First-principles data

Ti₄Zn₂O in Fd3̄m; r2SCAN, from the optical spectrum; ωp,intra: 1.38 eV
mitrofanovite Pt₃Te₄; r2SCAN+D4, from the optical spectrum; ωp,intra: 4.41 eV